{"compound": "one N atom replacing one O atom in amorphous In-Ga-Zn oxide (In:Ga:Zn atomic ratio 2:3:1)", "system": "average over 3 sites with 2 In and 2 Ga in the first shell of the replaced oxygen", "method": "HSE06", "remark": "a learned potential made the glass; not checked against measurements, and a related check on crystals missed", "ε(1−/1+) − Ev [eV]": 1.56}
{"compound": "Si–Cl scission by aqueous HF2⁻ in Si(OSiH3)3-Cl (cluster model for residual chlorine in SiO2)", "system": "3 added explicit waters, c(etchant) = 1 mol/L, along the associative path", "method": "ωB97M-V/SMD//B3LYP-D4", "remark": "this method missed its lab check", "ΔG of the reactant complex vs. separated reactants (25 °C) [kJ mol⁻¹]": 36.3, "G_rel of the 1st TS (forming Si–F bond, 25 °C, zero at separated reactants) [kJ mol⁻¹]": 39.3, "relative Gibbs energy of the intermediate adduct (25 °C, separated reactants taken as zero) [kJ mol⁻¹]": 8.2, "free energy of the second transition state (Si–Cl bond breaking) relative to the isolated reactants at 25 °C [kJ mol⁻¹]": 17.1, "Gibbs free energy of the product complex relative to the separated reactants at 25 °C [kJ mol⁻¹]": -46.3}
{"compound": "gas-phase dissociation AlMe(OiPr) → Al(OiPr) + CH3", "method": "PBE0-D3(BJ)//ωB97X-D3(BJ)", "remark": "not checked against measurements", "D_0 [eV]": 1.46}
{"compound": "gas-phase reaction SnH2(PH3) → SnH2 + PH3", "method": "a collision-limit estimate on PBE0-D3(BJ)", "remark": "not checked against measurements", "log10 of the upper limit to the high-pressure-limit rate constant (s⁻¹) at 200 °C": 8.2, "log10 of the upper limit to the high-pressure-limit rate constant (s⁻¹) at 300 °C": 9.6, "log10 of the upper limit to the high-pressure-limit rate constant (s⁻¹) at 400 °C": 10.5}
{"compound": "amorphous multicomponent oxide with In, Ga and Zn cations in a mole ratio of 4:1:1", "system": "O atom (bonded to 2 In, 1 Ga and 1 Zn; 2.98 Å from the defect) at interstitial H (charge -1; as H on metal; nearest metals Zn at 1.6 Å, In at 1.8 Å, In at 3.0 Å, Ga at 3.2 Å and In at 3.2 Å)", "method": "r²SCAN", "remark": "not checked against measurements; a learned potential made the glass; usually not the lowest form at this charge; without the cell's charged background, about 0.2 eV higher per unit of positive charge; with the core hole its sign may differ", "initial-state oxygen 1s core-electron binding energy minus its mean value in the film without defects [eV]": -0.06, "change in the atom's initial-state O 1s binding energy on introducing the defect [eV]": -0.19}
{"compound": "transition state for the gas-phase addition reaction WOCl4 + CH3OH → W(CH3O)(OH)Cl4", "system": "on the singlet potential energy surface", "method": "ωB97X-V", "interatomic distance R(H-O) of the cleaving bond [Å]": 1.28, "bond order (Mayer) of the H–O bond undergoing cleavage": 0.36, "length of the forming W–O bond [Å]": 2.06, "Mayer bond order of the incipient W···O bond": 0.72, "length of the forming H–O bond [Å]": 1.17, "Mayer bond order of the incipient H···O bond": 0.53}
{"compound": "GaInO4Zn", "space_group": "R3m", "system": "In vacancy, modeled as ordered, charge state q = -3", "method": "PBEsol", "remark": "its small supercell probably lowers the symmetry; a lower structure may have been missed; this charge state may not be the stable one", "separation between the vacancy site and its nearest O neighbour [Å]": 2.41, "vacancy–O distance (2nd to 4th nearest O atoms) [Å]": 2.43, "vacancy–O distance (5th–6th nearest O atoms) [Å]": 2.46}
{"compound": "otherwise clean Si(001)-2×1 with one P atom in the nearest top site of the same kind that isn't bonded to the site", "system": "reaction SiH2* → SiH* + H* (decomposition of an adsorbed fragment; the group's H moves to a surface Si atom that is two bonds from its site) bridging the two atoms of one dimer (Si and Si), 2.36 nm² surface cell", "method": "r2SCAN+rVV10", "remark": "not checked against measurements", "ΔE_rxn [eV]": -0.08}
{"compound": "the reaction CH3N(CH3)CH2CH* → N(CH3)2* + CH2CH* on Si-terminated CoSi2(111)", "method": "harmonic transition-state theory on optB88-vdW//rev-vdW-DF2", "remark": "the same calculation in rev-vdW-DF2 missed its lab check on barriers; no saddle was found on the path", "base-10 logarithm of the forward reaction rate constant in s⁻¹ at 200 °C": 7.7, "base-10 logarithm of the forward reaction rate constant in s⁻¹ at 300 °C": 9.2, "base-10 logarithm of the forward reaction rate constant in s⁻¹ at 400 °C": 10.3, "lg(k_rev/s⁻¹) at 300 °C, site-normalised, unit coverages": 9.4}
{"compound": "aqueous-phase ligand substitution step [MoO4]²⁻ + C6H8O7 ⇄ [MoO2(C6H5O7)(OH)]²⁻ + H2O", "system": "ligand, in any protonation state: citrate", "method": "ωB97M-V/C-PCM//B3LYP-D4 with no outer waters", "remark": "not checked against measurements, and ωB97M-V/SMD's mean absolute error on binding constants is 8.1 log units", "common logarithm of the reaction equilibrium constant at 25 °C": 20.1}
{"compound": "N2H4/Ir(211) adsorption system", "method": "rev-vdW-DF2", "nearest surface Ir distance from adsorbate N [Å]": 2.15, "max. N-H bond length (adsorbate) [Å]": 1.04, "N-N bond length of the adsorbed species [Å]": 1.47}
{"compound": "amorphous In-Ga-Zn oxide (In:Ga:Zn = 1:2:1)", "system": "Ga atom (bonded to 4 O at 1.83 to 1.91 Å) (the lower in coupling of 2 such), defect-free, quenched sample 3", "method": "r²SCAN", "remark": "such values missed their lab check; a learned potential made the glass", "NQCC C_Q for Ga-71 [MHz]": 19.1, "η (EFG)": 0.20}
{"compound": "anatase TiO2:Mg (1 Mg replacing Ti, 1 O vacancy, 12-formula-unit cell)", "system": "relaxed to zero stress, lowest-energy configuration sampled, SG P1", "method": "HSE06 on r2SCAN+rVV10 geometries", "remark": "not checked against measurements", "theoretical band gap [eV]": 4.16}
{"compound": "bare Si(100), with buckled dimers (p(2×2))", "system": "O atom (bonded to C, and to Si of the surface; O-C 1.31 Å, O-surface Si 1.83 Å) of intact adsorbed Mo(CO)6, coverage 0.85 per nm²", "method": "r2SCAN ΔSCF on r2SCAN+rVV10 geometries", "remark": "not checked against measurements; at best metastable, as a reacted form is lower", "initial-state part of the O 1s shift (relative to O bonded to C in gaseous hexacarbonylmolybdenum) [eV]": -0.27}
{"compound": "Sn-alloyed BaTiO3 perovskite with 7 Sn on the Ti sublattice per 8 formula units", "system": "one quasi-random cell, stress-free, space group Pm-3m, pseudocubic axes a ≤ b ≤ c", "method": "LDA", "remark": "not checked against measurements", "a-axis length [Å]": 4.067, "b [Å]": 4.067, "c-axis length [Å]": 4.067, "volume per f.u. [Å³]": 67.28, "⟨B–X–B⟩ angle (B = octahedral cation, X = bridging anion) [deg]": 180.0}
{"compound": "Ru(0001), with a quarter layer of O in hcp hollows (2×2)", "system": "etch step HBr(g) → Br (on 1 Ru) + H (on 1 O) (HBr splitting its H-Br bond, starting over Ru and O), 1.01 nm² surface cell", "method": "RPBE//r2SCAN+rVV10", "remark": "not checked against measurements", "adsorption energy of the reactant in the initial state, negative when bound [eV]": -0.06, "energy of the product relative to the separated reactants [eV]": -0.59}
{"compound": "rutile O2Sn", "space_group": "P42/mnm", "system": "In_Sn, energetically preferred configuration in each charge state", "method": "HSE06", "remark": "the supercell may bias an open shell's anisotropy; not checked against measurements", "lowest eigenvalue of the elastic dipole tensor in charge state 0 (positive for lattice expansion) [eV]": 4.2, "P2 (q = 0), elastic dipole tensor eigenvalue with P1 ≤ P2 ≤ P3 (positive for expansion) [eV]": 8.2, "P1 in the 0 charge state (elastic dipole principal values ordered P1 ≥ P2 ≥ P3, positive for dilatation of the crystal) [eV]": 10.1}
{"compound": "the gas-phase dissociative ionization e⁻ + SiH2(SMe2) → SiH2⁺ + Me2S + 2 e⁻", "method": "CCSD(T)//ωB97X-D3(BJ)", "remark": "not checked against measurements", "0 K thermochemical threshold energy [eV]": 10.19}
{"compound": "rutile O2Ti", "system": "Mo_i", "method": "r2SCAN with HSE06 band edges", "remark": "a lower state may be missing; the guest may have taken a host atom's site; an unsure finite-size correction", "ZPL energy for hole capture by the +5 charge state [eV]": 2.37, "E_rel (h⁺ capture at q = +5) [eV]": 0.80, "average phonon energy ⟨ħω⟩ for hole trapping at a defect of charge +5 [meV]": 69, "classical activation barrier to radiationless hole capture at a centre of charge +5 [eV]": 0.76, "PL FWHM (300 K, hole capture, initial charge +5) [eV]": 0.59}
{"compound": "alpha-quartz SiO2", "space_group": "P3221", "system": "interstitial O, charge 0, C1 symmetry, atom: the defect's O, with 1 O and 1 Si as neighbours", "method": "r²SCAN", "largest principal self-force constant with all other atoms frozen [eV/Å²]": 34.6, "self-force constant along the middle principal axis with the rest of the lattice frozen [eV/Å²]": 23.6, "on-site IFC (softest axis, other atoms fixed) [eV/Å²]": 4.18}
{"compound": "oxidative attack of H2O2 on the Ge–Ge bond of the SiGe model cluster GeH(SiH3)2-GeH3 in aqueous solution", "system": "oxidation by a one-step mechanism, 1 mol dm⁻³ etchant, 3 explicit water molecules added", "method": "ωB97M-V/SMD//B3LYP-D4", "remark": "this method missed its lab check", "ΔG of the reactant complex vs. separated reactants (25 °C) [kJ mol⁻¹]": 29.2, "Gibbs free energy of the product complex relative to the separated reactants at 25 °C [kJ mol⁻¹]": -316.7}
{"compound": "beta-N4Si3", "space_group": "P63/m", "system": "C_N–O_i complex, energetically preferred configuration in each charge state", "method": "r²SCAN", "remark": "not checked against measurements", "relaxation volume in charge state -1 with the Fermi level at the valence band maximum [Å³]": 4.1, "V_rel (q = -1, EF = CBM) [Å³]": 1.8, "biaxial strain coefficient of the formation energy ((001) plane, tensile strain positive) in charge state -1, Fermi energy at the valence-band maximum [meV/%]": -11, "minimum ∂E_form/∂ε over orientations, uniaxial tension along [100] with lateral relaxation, charge state -1, Fermi level at Ev [meV/%]": -34, "max. dE_f/dε over orientations (uniaxial stress ∥ [100], tensile ε > 0, q = -1, EF = E_VBM) [meV/%]": 45}
{"compound": "beta-Ga2O3", "space_group": "C2/m", "system": "interstitial Ag, with the pure elements as reservoirs", "method": "rev-vdW-DF2 with HSE06 band edges", "remark": "a lower state may be missing; not checked against measurements", "defect formation energy with EF halfway between the VBM and CBM [eV]": 3.56, "favoured charge state with the Fermi energy at the middle of the band gap [e]": 1}
{"compound": "gas-phase DEA reaction RuOCl + e⁻ → RuO + Cl⁻", "method": "ωB97M-V//ωB97X-D3(BJ)", "remark": "not checked against measurements; a ground state's spin is unsure", "0 K thermochemical threshold energy [eV]": 0.07}